Q: What does PBEsol give for the (11-20) surface of Pb4SnS2Te3 (R-3m) (6.6 Å film)?
A: The surface formation energy is 0.49 J/m².